Simulation summary

With HSE06, we obtain for the (110) Zr₅In₃ surface in Fmmm, No. 69 (film thickness 12.7 Å) (remark: doubtful: it includes the strain energy of another functional's geometry) an E_surf of 1.47 J/m².
With HSE06, we obtain for the (112̄0) Hf₄SnC₂Se surface in P6̄m2, No. 187 (film thickness 8.4 Å) (remark: doubtful: it includes the strain energy of another functional's geometry) an E_surf of 2.17 J/m².
With PBEsol, we obtain for the (101) surface of Cs2SnBr4I2 in I4/mmm (12.8 Å film) an E_surf of 0.06 J/m².
With HSEsol, we obtain for the (001) PdCuSn surface in I4/mmm, No. 139 (film thickness 6.8 Å) (remark: doubtful: it includes the strain energy of another functional's geometry) an E_surf of 0.89 J/m².
With HSE06, we obtain for the (100) EuCuGa₃ surface in I4mm, No. 107 (film thickness 8.4 Å) (remark: not the ground state; doubtful: it includes the strain energy of another functional's geometry) an E_surf of 0.97 J/m².
Calculations on the (101̄1) CaMg₂P₂O₈ surface in P3̄, No. 147 (film thickness 3.8 Å) with PBEsol yield an E_surf of 0.50 J/m².
Calculations on the (101̄0) LaRhSn surface in P6̄2m, No. 189 (film thickness 19.3 Å) with N12 (remark: doubtful: it includes the strain energy of another functional's geometry) yield an E_surf of 1.19 J/m².
With r2SCAN, we obtain for the (311) Pd₃In surface in Pm3̄m, No. 221 (film thickness 3.6 Å) an E_surf of 1.55 J/m².
With PBEsol, we obtain for the (112̄0) ScTlGeBr₆ surface in P312, No. 149 (film thickness 10.5 Å) an E_surf of 0.17 J/m².
Calculations on the (0001) surface of BeO in P63/m (4.1 Å film) with HSE06 yield an E_surf of 1.29 J/m².
Calculations on the (001) Nb₆Mo₅Cu surface in Immm, No. 71 (film thickness 20.2 Å) with BEEF-vdW (remark: doubtful: it includes the strain energy of another functional's geometry) yield an E_surf of 2.74 J/m².
With HSE06, we obtain for the (010) ScInAl₂N₄ surface in C2/m, No. 12 (film thickness 6.1 Å) (remark: doubtful: it includes the strain energy of another functional's geometry) an E_surf of 2.17 J/m².